Calculated properties

## Ru(0001) with a terrace Cl coverage of 4.0 nm⁻², etch step *RuO2Cl + *Cl → RuO2Cl2(g) (the Ru is an adatom, and takes Cl from the terrace), 1.01 nm² cell
r2SCAN+rVV10 results
remark: not checked against measurements
reaction energy (to the separated products): 6.11 eV
reaction energy (to the adsorbed products, before desorption): 0.26 eV
desorption energy of the gaseous product: 5.85 eV

## surface reaction CH<sub>2</sub>C(O)CHC(CH<sub>2</sub>)O_ads → CH<sub>2</sub>CCHC(CH<sub>2</sub>)O_ads + O_ads on single-crystal Mo(111)
RPBE//rev-vdW-DF2 results
remark: not checked against measurements
reaction energy (each species adsorbed separately): -0.63 eV

## clean Co(0001) surface, reaction BuSH → SBu* + H* (by S-H scission; BuSH = butanethiol), 0.84 nm² cell
r2SCAN+rVV10 results
remark: not checked against measurements
reaction energy (from the separated reactants to the adsorbed products): -2.66 eV

## amorphous TiO<sub>2</sub> with 4.1 OH/nm², reaction O-H* + HfCl4 → O-HfCl3* + HCl at a full inhibitor layer of pyridine (bound by pyridine + H* → C5H6N*; 1.4 per nm²), 1.46 nm² cell
rev-vdW-DF2//r2SCAN+rVV10 results
remark: not checked against measurements; includes a rearrangement of the surface; one patch of a glass that a learned potential made; the reference layer relaxed to a lower form
reaction energy (from the separated reactants to the separated products): -0.26 eV

## non-crystalline Si<sub>3</sub>N<sub>4</sub> with 4.3 surface NH<sub>2</sub> and 4.3 surface NH per square nanometer, reaction [C7H5O2]* + HfCl4 → Cl* + [C7H5O2]HfCl3 at a full inhibitor layer of benzoic acid (bound by PhCOOH + NH2* → C7H5O2* + NH3; 4.3 per nm²), 1.16 nm² cell
rev-vdW-DF2//r2SCAN+rVV10 results
remark: not checked against measurements; its edge-sharing tetrahedra may be unusually reactive; one patch of a glass that a learned potential made; the slab has a lower form
reaction energy (from the separated reactants to the adsorbed products): 0.83 eV
reaction energy (from the separated reactants to the separated products): 0.27 eV

## H-covered Ge(001)-2×1, strained by −1.5% in its plane, reaction H* + H* → H2(g) (recombinative desorption) at the two atoms of one dimer (Ge-H and Ge-H), 2.48 nm² cell
r2SCAN+rVV10 results
remark: not checked against measurements
reaction energy (to the separated products): 1.40 eV
reaction energy (to the adsorbed products, before desorption): 1.35 eV
desorption energy of the gaseous product: 0.06 eV

## hydroxylated monoclinic ZrO2(-111), with 4.5 bridging OH per nm², reaction O-H* + HfCl4 → O-HfCl3* + HCl at a full inhibitor layer of trimethoxy(propyl)silane (bound by Si(nPr)(OMe)3 + H* → SiC5H13O2* + CH4O; 2.3 per nm²), less one molecule per cell,, 1.33 nm² cell
rev-vdW-DF2//r2SCAN+rVV10 results
remark: not checked against measurements
reaction energy (from the separated reactants to the adsorbed products): -2.02 eV
reaction energy (from the separated reactants to the separated products): -1.61 eV

## amorphous SiBCN with 8 at.% H (Si<sub>28</sub>B<sub>24</sub>N<sub>54</sub>C<sub>8</sub>H<sub>10</sub> model), reaction B-N + H2 → B-H + H-N of one molecule with one B-N bond, lowest found in a search over such bonds
r2SCAN on r2SCAN+rVV10 geometries results
remark: the same calculation in r2SCAN+rVV10 missed its lab check on reaction energies; the glass is a bond-switching model; this glass's gap and easiest reactions may be those of defects
reaction energy (from the free gas and the empty glass, negative if favourable): -1.45 eV

## splitting of surface-bound SiH into adsorbed hydrogen and silicon atoms on Rh(111)
r2SCAN+rVV10//rev-vdW-DF2 results
remark: not checked against measurements; the slab's lower magnetic state isn't used
reaction energy (each species adsorbed separately): -0.17 eV

## amorphous WO3 with 4.1 OH per nm² (a model of tungsten's native oxide), reaction [C4H9S]* + MoO2Cl2 → Cl* + [C4H9S]MoO2Cl at a full inhibitor layer of butanethiol (bound by BuSH + OH* → C4H9S* + H2O; 4.1 per nm²), less one molecule per cell,, 1.46 nm² cell
rev-vdW-DF2//r2SCAN+rVV10 results
remark: not checked against measurements; one patch of a glass that a learned potential made; other bonds change too; the separated products may be too high
reaction energy (from the separated reactants to the separated products): 0.29 eV

## hydrogenated amorphous silicon carbonitride (SiCN:H) with 21% H (modelled as Si46N32C26H28), reaction Si-H + H2O → Si-OH + H2 of one molecule with one Si-H bond, at one 1.49 Å bond picked for a low transition state, with the attacked Si bonded to 1 H, 1 N and 2 C, and the leaving H to 1 Si
rev-vdW-DF2 on r2SCAN+rVV10 geometries results
remark: the same calculation in r2SCAN+rVV10 missed its lab check on reaction energies; the glass is a bond-switching model; this glass's gap and easiest reactions may be those of defects
reaction energy (from the free gas and the empty glass, with the by-product removed to the gas, negative if favourable): -0.99 eV

## amorphous SiO<sub>2</sub> with 4.1 OH/nm², reaction O-H* + CoCp2 → O-Co(C5H5)* + CpH (CoCp2 = bis(cyclopentadienyl)cobalt) at a full inhibitor layer of (dimethylamino)trimethylsilane (bound by SiMe3(NMe2) + H* → SiC3H9* + C2H7N; 2.8 per nm²), 1.45 nm² cell
optB88-vdW//r2SCAN+rVV10 results
remark: not checked against measurements; a spectator ligand has slipped on or left its metal; one patch of a glass that a learned potential made; the slab has a lower form
reaction energy (from the separated reactants to the adsorbed products): 2.08 eV

## elementary step Ti(N(CH<sub>3</sub>)<sub>2</sub>)_ad → Ti_ad + N(CH<sub>3</sub>)<sub>2</sub>_ad on aluminum-terminated Al<sub>3</sub>Ti(110)
optB88-vdW//rev-vdW-DF2 results
remark: this method puts whole depositions too far uphill; the program warned about an electronic state
reaction energy (each species adsorbed separately): 0.40 eV

## the reaction COOH* → CO2* + H* on Ir(211)
r2SCAN+rVV10//rev-vdW-DF2 results
remark: not checked against measurements
reaction energy (each species adsorbed separately): -0.04 eV

## clean W(110) surface, reaction HfCp2Me2 → Hf(C5H5)2Me* + Me* (HfCp2Me2 = bis(cyclopentadienyl)dimethylhafnium) at a full inhibitor layer of trimethoxy(propyl)silane (bound by Si(nPr)(OMe)3 → SiC5H13O2* + CH2O* + ½ H2; 2.0 per nm²), less one molecule per cell,, 1.48 nm² cell
r2SCAN+rVV10 results
remark: not checked against measurements; the reference layer relaxed to a lower form
reaction energy (from the separated reactants to the adsorbed products): -1.17 eV

## reaction Ti(N(CH3)2)2* → Ti(CH3NCH2)(N(CH3)2)* + H* on N/Ti-terminated TiN(100)
optB88-vdW//rev-vdW-DF2 results
remark: this method puts whole depositions too far uphill
reaction energy (each species adsorbed separately): 0.61 eV